DFT results

[DFT-r2SCAN] alpha-Al2O3, Hg incorporated on the Al sublattice (Hg_Al), net magnetization 1 μB (q = -2), 0 μB (q = -3) (remark: such energies were too low in their lab check): vertical photoionization energy for electron emission from charge state -3 = 1.95 eV, vertical PL energy, valence band hole captured by the defect at q = -3 = 5.20 eV
[DD-r2SCAN] ceria (CeO2), O-site vacancy (V_O), net magnetization 0 μB (q = +2), 1 μB (q = +1) (remark: such values missed their lab check): vertical photoionization energy for electron emission from charge state +1 = 1.29 eV, vertical PL energy, valence band hole captured by the defect at q = +1 = 2.31 eV
[DFT-r2SCAN] monoclinic ZrO2 (P21/c, monoclinic), Ga incorporated on the Zr sublattice (Ga_Zr), net magnetization 1 μB (q = 0), 0 μB (q = -1) (remark: the same atoms are lower as another defect; the host also self-traps holes; such energies were too low in their lab check): optical ionization energy (vertical) for hole detrapping from charge 0 = 1.18 eV
[DFT-HSE06] bixbyite In2O3, oxygen–indium divacancy (V_O–V_In), In site with O coordination number 6 and average bond distance 2.19 Å, supercell moment 2 μB for charge +3, 1 μB for charge +2 (remark: the same atoms are lower as another defect; the host also self-traps holes; such energies were too low in their lab check): optical ionization energy (vertical) for hole detrapping from charge +3 = 1.42 eV
[DFT-r2SCAN] low quartz (SiO2), complex formed by an interstitial H atom and F incorporated on the O sublattice (H_i–F_O), net magnetization 1 μB (q = -1), 0 μB (q = -2) (remark: it has rearranged away from the named sites; one charge is never the lowest (negative U); the pair isn't bound at some charges; such energies were too low in their lab check): vertical photoionization energy for electron emission from charge state -2 = 2.84 eV, vertical PL energy, valence band hole captured by the defect at q = -2 = 3.76 eV
[DFT-HSE06] HfO2 (Pca21), Si on Hf's site, net spin 1 μB at charge -1 and 0 μB at charge -2 (remark: such energies were too low in their lab check): vertical photoionization energy for electron emission from charge state -2 = 2.41 eV, vertical PL energy, valence band hole captured by the defect at q = -2 = 3.68 eV
[DFT-HSE06] AlN, P incorporated on the Al sublattice (P_Al), net magnetization 1 μB (q = -3), 0 μB (q = -4) (remark: one charge is never the lowest (negative U); an unsure charge correction; such energies were too low in their lab check): vertical photoionization energy for electron emission from charge state -4 = 0.97 eV, vertical PL energy, valence band hole captured by the defect at q = -4 = 4.62 eV
[DFT-HSE06] beta-Ga2O3, complex formed by an O-site vacancy and Li incorporated on the Ga sublattice (V_O–Li_Ga), CN(O site) = 3 Ga at 1.91 Å on average, CN(Ga site) = 6 O at 2.00 Å on average, total moment 1 μ_B in the -1 charge state and 0 μ_B in the -2 charge state, using the metastable structure of the -2 charge state (remark: one charge is never the lowest (negative U); such energies were too low in their lab check): vertical photoionization energy for electron emission from charge state -2 = 2.55 eV
[DFT-r2SCAN] ordered Hf0.5Zr0.5O2 (Pc, monoclinic), interstitial N atom (N_i), M_tot = 0 μ_B at q = +3, M_tot = 1 μ_B at q = +2, metastable state at q = +3 (remark: a lower electronic state was found; the host also self-traps holes; such energies were too low in their lab check): optical ionization energy (vertical) for hole detrapping from charge +3 = 1.70 eV
[DD-r2SCAN] cubic Y2O3, Zr incorporated on the Y sublattice (Zr_Y), Y site with O coordination number 6 and average bond distance 2.28 Å, supercell moment 1 μB for charge 0, 0 μB for charge -1, metastable atomic arrangement for charge -1 (remark: a lower electronic state was found; such values missed their lab check): vertical photoionization energy for electron emission from charge state -1 = 1.66 eV
[DFT-HSE06] Si, complex formed by a substitutional Sb dopant and a substitutional S dopant (Sb_Si–S_Si), net magnetization 0 μB (q = +1), 1 μB (q = 0) (remark: it has rearranged away from the named sites; depends on the cell's size; such energies were too low in their lab check): vertical photoionization energy for electron emission from charge state 0 = 0.10 eV, vertical PL energy, valence band hole captured by the defect at q = 0 = 1.04 eV, optical ionization energy (vertical) for hole detrapping from charge +1 = 1.10 eV
[DFT-HSE06] beta-Si3N4, Tc incorporated on the Si sublattice (Tc_Si), net magnetization 2 μB (q = -5), 1 μB (q = -6) (remark: an unsure charge correction; such energies were too low in their lab check): vertical photoionization energy for electron emission from charge state -6 = 0.95 eV, vertical PL energy, valence band hole captured by the defect at q = -6 = 4.82 eV
[DFT-HSE06] ZnO, complex formed by an interstitial H atom and Cu incorporated on the Zn sublattice (H_i–Cu_Zn), net magnetization 1 μB (q = +1), 0 μB (q = 0) (remark: such energies were too low in their lab check): vertical photoionization energy for electron emission from charge state 0 = 1.81 eV, vertical PL energy, valence band hole captured by the defect at q = 0 = 0.74 eV
[DFT-HSE06] Ge, complex formed by an interstitial F atom and a substitutional S dopant (F_i–S_Ge), net magnetization 1 μB (q = 0), 0 μB (q = -1) (remark: one charge is never the lowest (negative U); it has rearranged away from the named sites; such energies were too low in their lab check): vertical photoionization energy for electron emission from charge state -1 = 0.68 eV, vertical PL energy, valence band hole captured by the defect at q = -1 = 0.12 eV
[DFT-HSE06] 4H-SiC (P63mc, hexagonal), complex formed by an interstitial H atom and a Si-on-C antisite defect (H_i–Si_C), C_h site, net magnetic moment 0 μB at q = +1 and 1 μB at q = 0, not the lowest-energy form but a metastable one at q = +1 (remark: one charge is never the lowest (negative U); such energies were too low in their lab check): vertical photoionization energy for electron emission from charge state 0 = 2.06 eV, vertical PL energy, valence band hole captured by the defect at q = 0 = 1.08 eV
[DFT-r2SCAN] InGaZnO4 (P2/m), Ga on Zn's site next to interstitial O, with its cations ordered, net spin 1 μB at charge 0 and 0 μB at charge -1 (remark: one charge is never the lowest (negative U); such energies were too low in their lab check): vertical photoionization energy for electron emission from charge state -1 = 1.75 eV